Calculated properties

We ran PBEsol on rescaled r2SCAN geometries on B at a vacancy trap site in V [Im-3m, No. 229] (equilibrium vacancies, 1 bar B2H6 + 1 bar H2, compound formation excluded) (remark: not checked against measurements; run without spin, though r2SCAN would give the crystal moments; beyond the dilute limit, so only a formal value) and found that its log10 of the equilibrium concentration of dissolved B in atoms per host atom at 100 °C is 4.6, its log10 of the equilibrium concentration of dissolved B in atoms per host atom at 400 °C is 5.2 and its log10 of the equilibrium concentration of dissolved B in atoms per host atom at 800 °C is 5.6. When the elementary step Zr(C2H4)Cl3* → ZrCl3* + C2H4* on the Al-terminated D0₂₃-ZrAl3(110) slab is calculated with rev-vdW-DF2, the TS Zr···C distance (bond cleavage) is 3.80 Å, the ν_imag of the transition state (magnitude, slab frozen) is 66 cm-1, the net QTAIM charge on the adsorbate in the transition state is -2.16 e and the change in forward activation energy on including zero-point energy is -0.03 eV. When interstitial Si near the interface of HfO2/SiO2 on Si(001) (1.7 Å into the amorphous SiO2 from interface 2, the first interface of SiO2 with HfO2, bonded to 2 O at charge +2, bonded to 3 O + 1 Si at charge 0) is calculated with TASK (remark: one site in one model; includes a wider rearrangement of the stack; the defect moves or rebonds away from this site; not converged with the cell's size; the same calculation in HSE06 missed its lab check), the effective U for charge state +1 is -0.71 eV. We ran DFT-r2SCAN on an O atom (bonded to 3 In; 3.41 Å from the defect) at an O vacancy holding one H (charge -1; as H on metal; the missing O was bonded to 2 In and 2 Zn; nearest metals Zn at 1.8 Å, Zn at 1.9 Å, In at 2.4 Å, In at 3.1 Å and Zn at 3.5 Å) in amorphous indium gallium zinc oxide with an atomic ratio of In:Ga:Zn = 2:1:3 (remark: not checked against measurements; a learned potential made the glass; the structure isn't a minimum in HSE06; it may ionize in a larger cell; metals trap two of the electrons, and in HSE06 such forms are almost never as stable as charge +1; without the cell's charged background, about 0.2 eV higher per unit of positive charge; with the core hole its sign may differ) and found that its O 1s binding energy shift in the initial-state approximation, relative to the O mean in the pristine film is -0.50 eV and its O 1s binding energy shift in the initial-state approximation, relative to the same atom without the defect is -0.30 eV. We ran DFT-HSE06 on a pair made of the O interstitial and a P dopant on a C site (O(i)–P(C)) in 4H-SiC (4H polytype, charge 0, spin 1/2, on the quasi-cubic site of C, about C1 symmetry, nucleus: P with 1 O at 1.56 Å and 3 Si at 2.11 to 2.14 Å, part of the defect, 2.91 Å from the atom with the most spin) (remark: this charge is never the stable one; probably depends on the cell's size; sensitive to the k-mesh) and found that its spin density integrated over the atom's Voronoi cell is 0.052 electrons, its PAW-sphere s spin population of the atom is 0.006 electrons, its site-projected net spin of p character (PAW sphere) is 0.020 electrons and its atomic d spin population ρd (PAW sphere) is 0.005 electrons. When randomly distributed N interstitials in CoSi [P2_13, No. 198] (6.2 per 100 host sites, ferromagnetic initial configuration) is calculated with DFT-PBEsol, the closest N···N contact is 2.74 Å, the minimum interatomic distance r_min for N-Co pairs is 1.81 Å, the minimum interatomic distance r_min for N-Si pairs is 1.70 Å, the closest Co···Co contact is 2.45 Å, the minimum interatomic distance r_min for Co-Si pairs is 2.13 Å and the closest Si···Si contact is 2.43 Å. We ran LAK on r2SCAN geometries on an O atom (bonded to 3 In and 1 Zn; 3.85 Å from the defect) at an O vacancy with one H 4.2 Å away (charge -1; as H on metal; the missing O was bonded to 1 In and 2 Ga; the metals nearest to the vacant site are Zn at 1.7 Å, In at 1.8 Å, In at 2.3 Å, In at 2.4 Å and Ga at 3.5 Å) in amorphous indium gallium zinc oxide with an atomic ratio of In:Ga:Zn = 4:1:1 (remark: such values missed their lab check; a learned potential made the glass; metals trap two of the electrons, and in HSE06 such forms are almost never as stable as charge +1) and found that its C_Q (e²qQ/h) of ¹⁷O is -1.97 MHz. We ran harmonic transition-state theory on optB88-vdW//rev-vdW-DF2 on splitting of chemisorbed AlCl2I into adsorbed AlCl2 and an iodine adatom on Al-terminated NiAl(100) (remark: the same calculation in rev-vdW-DF2 missed its lab check on barriers) and found that its lg(k_fwd/s⁻¹) at 200 °C is 11.0, its lg(k_fwd/s⁻¹) at 300 °C is 11.3, its lg(k_fwd/s⁻¹) at 400 °C is 11.5, its log10 of the site-normalized backward rate constant in s⁻¹ at unit coverages, 300 °C is 10.1 and its log10 of the reaction probability per incident gas molecule at 300 °C is 0.0. We ran HSE06 on r2SCAN geometries on an In atom (bonded to 5 O; 3.73 Å from the defect) at an O vacancy (charge +2; the missing O was bonded to 1 In and 2 Ga; nearest metals In at 2.4 Å, Ga at 2.9 Å, In at 3.3 Å, Ga at 3.4 Å and Ga at 3.5 Å) in amorphous In-Ga oxide (In:Ga = 1:1) (remark: such values missed their lab check, which had only other elements; a learned potential made the glass; includes a lasting rearrangement of the glass; the sign means little, as η is near 1) and found that its ¹¹⁵In quadrupolar coupling constant C_Q is -112 MHz. When outward diffusion of F at the Si/Ti-terminated Ti5Si3(0001) surface (the most weakly bound atom of an adsorbed layer of 10.4 F atoms/nm² (5 per cell), with the others left on the surface, from its most stable site up to 2.15 Å deep to that on the surface) is calculated with r2SCAN+rVV10 on rescaled rev-vdW-DF2 geometries (remark: not checked against measurements; the slab may have a lower magnetic state), the ZPE-uncorrected overall barrier is 2.57 eV. When gaseous Ti(SiH3)(NMe2)3 (name: tris(dimethylamido)(silyl)titanium) is calculated with binary-encounter-Bethe (BEB) theory on Hartree-Fock orbitals with an ωB97M-V threshold (remark: not checked against measurements), the maximum total electron ionization cross section σ_max is 30.8 Å² and the electron energy at the ionization cross section maximum is 74 eV. When the Si interstitial (Si(i)) in AlGa7As8 [F-43m, No. 216] (atomically ordered alloy) is calculated with DD-RSH-CAM (remark: a lower state may be missing; spin-orbit coupling matters here, and is left out; this method missed its lab check), the (2+/0) thermodynamic transition level above the valence band edge is 1.02 eV and the (2+/0) thermodynamic transition level below the conduction band edge is 0.69 eV.